crystal & space group & system & theory & remark & computed E$_{g}$ [eV] & experiment \\
\hline
MoW$_{3}$ & Immm & - & rev-vdW-DF2 & - & 0.00 & - \\
Ta$_{2}$Mo$_{2}$S$_{7}$Se & P3m1 & - & HSE06 hybrid DFT & - & 0.00 & - \\
InAlSb$_{2}$ & P3m1 & -1.5% biaxial strain in the (0001) plane & r²SCAN0 & - & 1.98 & - \\
CdAlSbSe & R3m & -3.6% biaxial strain in the (0001) plane & HSE06 hybrid DFT & - & 1.06 & - \\
BaCaSbH & P$\bar{6}$m2 & - & SCAN+rVV10 & - & 1.28 & - \\
BaZnSn & Cmcm & - & DFT (PBEsol) & - & 0.00 & - \\
Ga$_{2}$S$_{2}$Te & R3m & - & LAK & - & 0.00 & - \\
Nb$_{3}$Zn$_{2}$In & P4/mmm & - & HSE06 hybrid DFT & - & 0.00 & - \\
LiIn$_{3}$ & I4/mmm & - & HSE06 hybrid DFT & - & 0.00 & - \\
MnAlSn & Pnma & - & HSE06 hybrid DFT & - & 1.82 & - \\
Pt$_{4}$SiGe$_{3}$ & R3m & on the lattice of Sn4SiGe3 & v2-sregTM & - & 0.00 & - \\
Cu$_{2}$HgGeTe$_{2}$SSe & Cm & - & HSE06 hybrid DFT & doubtful & 0.51 & - \\
Li$_{2}$TlI$_{3}$ & P$\bar{4}$m2 & at 1 GPa & r2SCAN meta-GGA & - & 3.19 & - \\
Zr5C2N3 & P-6m2 & on the lattice of Nb5C2N3 & HSE06 hybrid DFT & - & 0.00 & - \\
BeZnSe$_{2}$ & Pmc2$_{1}$ & - & DD-r²SCANH & - & 3.97 & - \\
BeCdGeS3O & P1, triclinic & - & DD-RSH-CAM & - & 3.56 & - \\
NaH$_{2}$N & P$\bar{4}$2$_{1}$m & -1.5% biaxial strain in the (001) plane & PBEsol+D3(BJ) & - & 2.86 & - \\
Pb$_{2}$MgSSe$_{2}$ & Imm2 & on the lattice of Pb2CdSSe2 & r²SCAN+SOC & - & 0.56 & - \\
NbRhPtCu & I$\bar{4}$m2 & - & HSE06 hybrid DFT & - & 0.00 & - \\
Ba$_{2}$ZrTaO$_{6}$ & Fm$\bar{3}$m & on the lattice of Ba2TiTaO6 & DFT (PBEsol) & - & 0.00 & - \\
indium(III) selenide & Cm & - & optB88-vdW & - & 0.63 & In2Se3 (α): band gap = 1.2 eV \\
Ga$_{4}$P$_{2}$AsSb & P3m1 & +2% uniaxial strain along [1-100] & optB88-vdW & - & 0.00 & - \\
TiNiCoAl & F$\bar{4}$3m & - & HSE06 hybrid DFT & - & 0.00 & - \\
YCoSi2 & Cmcm & - & AM05+SOC & - & 0.00 & - \\
CdZn$_{3}$Se$_{3}$Te & Pmm2 & - & DFT (PBEsol) & - & 0.75 & - \\
As2Sb2S3Se3 & R3m & - & DD-RSH-CAM & - & 0.64 & - \\
Ca$_{2}$RhAgGa & Imm2 & - & HSE06 hybrid DFT & - & 0.00 & - \\
In$_{3}$Ga$_{2}$P$_{4}$As & Imm2 & -1.5% biaxial strain in the (001) plane & DD-r²SCANH & - & 1.49 & - \\
WNbMo$_{6}$ & Amm2 & - & sX-LDA & - & 0.00 & - \\
MgCd5S2Te4 & P3m1 & at 1.5 GPa & TM & - & 0.45 & - \\
SnGe$_{12}$Si$_{3}$ & P3m1 & -3% biaxial strain in the (0001) plane & r2SCAN meta-GGA & - & 0.00 & - \\
BaSrPtBr & P2$_{1}$/m & - & HSEsol & - & 0.00 & - \\